With DD-RSH-CAM, we obtain for Li in an interstitial position in 1T-HfS2 (remark: a lower state may be missing; this method missed its lab check) a maximum stable charge state of 1 e and a lower end of the stable charge-state range of 0.00 e.

With RPBE, we obtain for the Σ73 (661)[1-10] symmetric tilt grain boundary in fcc Al (remark: not checked against measurements) an ideal work of separation of 1.44 J/m².

With r²SCAN-D4//rev-vdW-DF2, we obtain for SiH3I(s) (molecular crystal, sp. gr. P21/c, Z(primitive) = 4) (remark: the same calculation in rev-vdW-DF2 missed its lab check on differences between like compounds; melting and decomposition are ignored) a log₁₀[p_vap(-100 °C)/Pa] of 2.4, a log₁₀[p_vap(-50 °C)/Pa] of 4.8, a log₁₀[p_vap(0 °C)/Pa] of 6.3, a log₁₀[p_vap(25 °C)/Pa] of 6.8 and a temperature giving 1 Torr saturation vapor pressure over the solid of 169 K.

With HISS, we obtain for N on C's site with added H near the interface of SiO2 on 4H-SiC(11-20) (2.4 Å into the 4H-SiC from interface 1) (remark: one site in one model; the passivant doesn't stay bonded at the defect; its depth differs with its charge; the same calculation in HSE06 missed its lab check) an ε(+2/0) − E_VBM, 4H-SiC of 0.64 eV.

Calculations on a t-ZrO2 (110) slab in vacuum (P42/nmc, 6 cation layers) (1 adsorbed H2O per face per 26 Å² surface unit cell, indices based on a 3.6 × 3.6 × 5.2 Å unit cell) with r²SCAN+rVV10 (remark: not checked against measurements; it may have no barrier to the lower form; sensitive to the arrangement of H; only metastable) yield a layer-averaged cation Bader charge (cation layer 1, numbered from the side with the higher vacuum level) of 2.66 e, a layer-averaged cation Bader charge (cation layer 2, numbered from the side with the higher vacuum level) of 2.69 e, a layer-averaged cation Bader charge (cation layer 3, numbered from the side with the higher vacuum level) of 2.68 e, a layer-averaged cation Bader charge (cation layer 4, numbered from the side with the higher vacuum level) of 2.69 e, a layer-averaged cation Bader charge (cation layer 5, numbered from the side with the higher vacuum level) of 2.68 e and a layer-averaged cation Bader charge (cation layer 6, numbered from the side with the higher vacuum level) of 2.66 e.

Calculations on a substitutional C impurity at the Si site in beta-Si3N4 (1e20 neutral defects per cm³ at 300 K, in the relaxation time approximation) with HSE06 (partly with r²SCAN force constants) + T-matrix and Boltzmann transport (remark: the same calculation in r2SCAN missed its lab check; this method makes the pure crystal's conductivity far too high) yield a phonon frequency at 50% cumulative lattice thermal conductivity of 4.2 THz and a phonon mean free path Λ corresponding to a normalized cumulative thermal conductivity of 50% of 310 nm.

With r²SCAN+rVV10 on r²SCAN geometries, we obtain for an extra K atom in amorphous Y2O3 (charge +1, mean over cells) (remark: not checked against measurements; a learned potential made the glass) an activation barrier for moving 10 Å from the ground-state site of 3.48 eV.

With optB88-vdW//rev-vdW-DF2, we obtain for the Co(CO)2* fragmentation step giving Co(CO)* + CO* on a CoAl(110) slab with an Al/Co mixed termination (remark: the same calculation in rev-vdW-DF2 missed its lab check) an E_a from the adsorbed reactant of 0.56 eV.

With RPBE//rev-vdW-DF2, we obtain for the elementary step CCCCC* + * → CCC* + C2* on Mo(110) (remark: not checked against measurements) a ΔE of reaction with adsorbates at infinite separation of -0.88 eV.

With HSE, we obtain for interstitial hydrogen in amorphous indium gallium zinc oxide (In:Ga:Zn = 5:1:6) (N = 162 atoms, sample 7, E_F − E_CBM = 0, with respect to ½H2) (remark: a learned potential made the glass; the activation energy is too high, to judge by measurements) an E_form,min + E_mig (long-range), charge +1 of -0.09 eV.

With optB88-vdW//rev-vdW-DF2, we obtain for the reaction CHC(CH)CH* → CHCCH* + CH* on Si-terminated hexagonal MoSi2(10-11) (remark: the same calculation in rev-vdW-DF2 missed its lab check; the surface itself rearranges) an E_a from the adsorbed reactant of 1.38 eV.

Calculations on one titanium atom on an unsupported 1T-phase ZrS2 monolayer with one sulfur vacancy on the upper side (adsorption site on approach from below) with r²SCAN+rVV10 yield a net Bader charge of Ti of 1.08 e, a Hirshfeld magnetic moment of Ti of 0.00 Bohr magnetons, a total magnetic moment of 0 Bohr magnetons, a closest Ti–S distance of 2.31 angstrom and a closest Ti–Zr distance of 2.97 angstrom.

Calculations on an O atom (bonded to 2 In and 1 Ga at 1.84 to 2.04 Å) in a-InGaZnO4 model prepared by cooling at 3 K/ps (pristine, quenched model 1) with r²SCAN (remark: such values missed their lab check; a learned potential made the glass) yield a ¹⁷O C_Q of 5.19 MHz and a η (EFG) of 0.30.

Calculations on the gas-phase dissociation GaH(OtBu) → Ga(OtBu) + H with PBE0-D3(BJ)//ωB97X-D3(BJ) (remark: not checked against measurements) yield a BDE at 0 K of 1.05 eV.

With HSE06 on r²SCAN geometries, we obtain for aluminum-doped Si3Ge (P-4m2) containing 7.5×10²⁰ cm⁻³ of substitutional Al_Si (2.08% of that sublattice) (ordered alloy, periodic array of neutral dopants, site beside 2 Si and 2 Ge, at the undoped r2SCAN lattice, site symmetry mm2, no spin-orbit coupling) (remark: not checked against measurements) a computed intrinsic band gap of the host material of 0.908 eV.

Calculations on F in an interstitial position adjacent to a substitutional Sn impurity at the Si site in low quartz (SiO2) (charge 0, spin 1/2, about C1 symmetry, nucleus: F with 1 Sn at 2.02 Å and 1 O at 2.06 Å, part of the defect, 2.06 Å from the atom with the most spin) with PBEsol on HSE06 geometries (remark: HSE06, which gave the structure, may spread the hole too far) yield a site spin magnetisation (Voronoi-cell integration) of 0.294 electrons.

Calculations on the solute Ag on the (0001) surface of Ru (P63/mmc) (unreconstructed, with the B step (close-packed, with a triangular microfacet), on the vicinal (01-19) surface with terraces 10.5 Å wide on average, between A and B steps in turn, one Ag per 8.1 Å of step, with Ag as an adatom on the terrace, in an fcc hollow) with GGA-PBEsol (remark: converged only to about 0.04 eV) yield a work function change relative to the clean surface of -0.25 eV.

Calculations on a neutral Na atom interacting with a neutral Pd atom in vacuum (lowest electronic state found, interaction energy divided by the bare nuclear Coulomb repulsion) with scalar-relativistic r²SCAN (remark: not checked against measurements) yield a Coulomb screening function at an internuclear distance of 0.5 Å of 0.0678, a Coulomb screening function at an internuclear distance of 0.6 Å of 0.0456, a Coulomb screening function at an internuclear distance of 0.7 Å of 0.0318, a Coulomb screening function at an internuclear distance of 0.8 Å of 0.0226, a Coulomb screening function at an internuclear distance of 0.9 Å of 0.0162 and a Coulomb screening function at an internuclear distance of 1 Å of 0.0115.

Calculations on the gas-phase reaction HN(CH3)2 + Si(OH)3(Si(OH)3) → SiH(OH)3 + Si(OH)3(N(CH3)2) (second reactant: a molecular model of an oxygen vacancy, which is an Si-Si bond; surface modeled: silica) with ωB97X-D3(BJ) yield a length of the new hydrogen–silicon bond in the first reaction product of 1.48 angstrom, a Mayer bond order of the new H-Si bond in the first product of 0.96, a d(Si–N) of the new bond in the second product of 1.70 angstrom, a Mayer bond order (MBO) of the newly formed Si–N bond in the second product of 1.18 and a charge on the silicon centre in the second product by Hirshfeld partitioning of 0.54 e.

With r²SCAN, we obtain for a Ga vacancy near the interface of pseudomorphic Al0.5Ga0.5N on GaN(0001) (6.0 Å into the Al0.5Ga0.5N from interface 2, the N face, (000-1), of GaN against Al0.5Ga0.5N, at a site bonded to 4 N) (remark: one site in one model; one charge is only metastable; a broken-symmetry spin state; the same calculation in HSE06 missed its lab check) a trap energy E_T − E_V for the +1/0 transition, with respect to the GaN valence band of -0.20 eV.

With ωB97X-D3(BJ), we obtain for gaseous InHCl (name: chlorohydridoindium) a q_Hirshfeld(In) of 0.42 e, a q_Hirshfeld(H) of -0.11 e, a q_Hirshfeld(Cl) of -0.31 e, a Hirshfeld atomic spin population of indium of 0.70, a Hirshfeld atomic spin population of hydrogen of 0.20 and a Hirshfeld atomic spin population of chlorine of 0.10.

Calculations on an O atom (bonded to 2 In, 1 Ga and 1 Zn at 1.88 to 2.25 Å) in amorphous 3:1:2 indium-gallium-zinc oxide (pristine, quenched model 7) with r²SCAN with semicore states (remark: such values missed their lab check; a learned potential made the glass) yield a ¹⁷O C_Q of 1.54 MHz.

Calculations on a substitutional As impurity at the Al site in AlN (charge state +2, free-carrier scattering neglected, defect concentration 1 × 10²⁰ cm⁻³) with PBEsol (partly with r²SCAN force constants) + T-matrix and Boltzmann transport (remark: the same calculation in r2SCAN missed its lab check on dopants that give free carriers; the defect's scattering is probably a little low) yield an average phonon-defect scattering rate at 2 THz due to force-constant changes only of 0.070 ns⁻¹, an average phonon-defect scattering rate at 3 THz due to force-constant changes only of 0.43 ns⁻¹, an average phonon-defect scattering rate at 4 THz due to force-constant changes only of 1.4 ns⁻¹, an average phonon-defect scattering rate at 6 THz due to force-constant changes only of 9.8 ns⁻¹, an average phonon-defect scattering rate at 8 THz due to force-constant changes only of 34 ns⁻¹ and an average phonon-defect scattering rate at 12 THz due to force-constant changes only of 36 ns⁻¹.

Calculations on a bilayer of α-In2Se3-type Ga2S3 (fourfold side up) on α-In2Se3-type Ga2S3 (fourfold side down) sliding from AbBcA BcAaB to AbBcA CaBbC stacking (stacking sequence read from the bottom up, capital letters denote anions) with r²SCAN+rVV10 (remark: not checked against measurements; a change to the β form may be easier than sliding) yield a sliding barrier (out of AbBcA BcAaB stacking) of 17.03 meV per unit cell, a sliding barrier per area (out of AbBcA BcAaB stacking) of 1.523 meV/Å² and a sliding barrier (out of AbBcA CaBbC stacking) of 12.89 meV per unit cell.